Computed values

| Crystal | Space group | Theory | Result |
|---|---|---|---|
| NaLi2SbCl8 | P-1 | r2SCAN+rVV10 | hole effective mass m_h* at 14° to the [011] axis 4.4 mₑ; hole effective mass m_h* at 12° to the [01−1] axis 13 mₑ; m_h* (6° from a*) 24 mₑ |
| NiS2 | R-3m | r2SCAN+rVV10 | effective mass of holes in the a–b plane 0.71 mₑ; effective hole mass along the crystallographic c axis 0.46 mₑ |
| Sr2Ca(PO4)2 | R-3m | r2SCAN | effective mass of holes in the a–b plane 5.0 mₑ; effective hole mass along the crystallographic c axis 1.8 mₑ |
| NaBeCrS3 | Cmcm | r2SCAN | hole effective mass along a 1.0 mₑ; effective hole mass along the crystallographic c axis 1.1 mₑ; hole eff. mass (b direction) 12 mₑ |
| Fe2Se3S | Pm | r2SCAN | m_h at 12° to [100] 0.60 mₑ; hole eff. mass (b direction) 1.1 mₑ; valence-band hole effective mass at an angle of 12° to the reciprocal axis c* 1.3 mₑ |
| AgTcF5 | C2/c | r2SCAN | m_h* (4° from a*) 2.7 mₑ; hole eff. mass (b direction) 9.5 mₑ; m* of holes at 4° from the c-axis 26 mₑ |
| HfI2Cl2 | P2/c | r2SCAN+rVV10 | hole effective mass m_h* at 2° to the [101] axis 0.73 mₑ; hole effective mass along [10−1] 12 mₑ; hole eff. mass (b direction) 20 mₑ |
| NaLiSeO4 | I-4 | r2SCAN | effective mass of holes in the a–b plane 18 mₑ; effective hole mass along the crystallographic c axis 15 mₑ |
| Cr2P5O15 | P2/c | r2SCAN+U | hole effective mass m_h* at 28° to the [101] axis 9.2 mₑ; hole eff. mass (b direction) 19 mₑ |
| Na3(CO3)Cl | R-3c | r2SCAN | effective mass of holes in the a–b plane 7.6 mₑ; effective hole mass along the crystallographic c axis 14 mₑ |
| AlRuO4 | P21/c | r2SCAN | hole eff. mass (b direction) 2.3 mₑ; m_h* (2° from a*) 3.4 mₑ; m* of holes at 2° from the c-axis 3.8 mₑ |
| BaInPbH | P3m1 | r2SCAN+rVV10 | effective mass of holes in the a–b plane 0.10 mₑ; effective hole mass along the crystallographic c axis 0.56 mₑ |
| Cu2NiMn3(PO4)6 | P1 | r2SCAN+U | hole effective mass m_h* at 15° to the [1−10] axis 4.3 mₑ; hole effective mass m_h* at 15° to the [01−1] axis 16 mₑ |
| C12H8O2S | P21 | r2SCAN+rVV10 | hole eff. mass (b direction) 1.4 mₑ; hole effective mass along a 9.3 mₑ |
| C6H3Br3N2 | Pca21 | r2SCAN+rVV10 | hole eff. mass (b direction) 10 mₑ; hole effective mass along a 16 mₑ; effective hole mass along the crystallographic c axis 35 mₑ |
| Cs2NaGaP2 | Ibam | r2SCAN+rVV10 | hole effective mass along a 0.85 mₑ; effective hole mass along the crystallographic c axis 1.7 mₑ; hole eff. mass (b direction) 5.0 mₑ |
| TmFeO3 | Pnma | r2SCAN+U | hole effective mass along a 2.4 mₑ; effective hole mass along the crystallographic c axis 2.7 mₑ; hole eff. mass (b direction) 7.7 mₑ |
| Ba2LaGaS5 | P-1 | r2SCAN+rVV10 | valence-band hole effective mass at an angle of 7° to the reciprocal axis c* 0.65 mₑ; hole effective mass m_h* at 8° to the [110] axis 5.0 mₑ; hole effective mass m_h* at 17° to the [1−10] axis 6.8 mₑ |
| Li2CoMn(PO4)2 | P21/m | r2SCAN+U | hole eff. mass (b direction) 15 mₑ; hole effective mass along a 23 mₑ |
| Ba2Cu2VF12 | P-1 | r2SCAN+U | m_h at 10° to [100] 14 mₑ; hole effective mass m_h* at 8° to the [01−1] axis 27 mₑ |
| NaCr(SeO4)2 | C2/m | r2SCAN | hole effective mass along a 4.1 mₑ; hole eff. mass (b direction) 9.2 mₑ |
| LiFeSe4O10 | Pnc2 | r2SCAN+U | hole effective mass along a 0.64 mₑ; effective hole mass along the crystallographic c axis 2.6 mₑ; hole eff. mass (b direction) 4.8 mₑ |
| CuNbO3F | P-1 | r2SCAN | m_h* (32° from a*) 9.2 mₑ; m* of holes at 17° from the c-axis 11 mₑ; effective hole mass along a direction 28 degrees from the crystallographic b axis 27 mₑ |
| MnSn2SbSe5 | Cmc21 | r2SCAN+rVV10 | hole effective mass along a 1.9 mₑ; effective hole mass along the crystallographic c axis 1.9 mₑ; hole eff. mass (b direction) 4.5 mₑ |
| KClF4 | I4/mcm | r2SCAN | effective hole mass along the crystallographic c axis 34 mₑ |
| TcI3Br | P21/m | r2SCAN+rVV10 | effective hole mass along the crystallographic c axis 1.3 mₑ; hole effective mass perpendicular to the bc plane 1.9 mₑ; hole eff. mass (b direction) 1.9 mₑ |
| SrO2 | C2/c | r2SCAN | m* of holes at 28° from the c-axis 1.6 mₑ; m_h* (28° from a*) 7.0 mₑ; hole eff. mass (b direction) 8.5 mₑ |
| BaCaCr2O8 | P-3m1 | r2SCAN | effective mass of holes in the a–b plane 1.8 mₑ |
| Sr3V2O3S4 | P63 | r2SCAN | effective hole mass along the crystallographic c axis 0.68 mₑ |
| Rb2TlAlSb2 | Ibam | r2SCAN+rVV10 | hole effective mass along a 0.46 mₑ; effective hole mass along the crystallographic c axis 0.50 mₑ; hole eff. mass (b direction) 8.9 mₑ |
| KAgGaF6 | C2 | r2SCAN | m_h at 5° to [100] 4.2 mₑ; hole eff. mass (b direction) 25 mₑ |
| Li3RuO4 | P2/c | r2SCAN | m* of holes at 15° from the c-axis 5.6 mₑ; m_h* (15° from a*) 8.2 mₑ; hole eff. mass (b direction) 26 mₑ |